{"compound": "ScMoB4", "space_group": "Pbam", "system": "hydrogen at an interstitial site", "method": "r2SCAN+rVV10, against HSE06's band edges", "formation energy of interstitial H⁺ with the Fermi level at the valence band maximum [eV]": 1.42}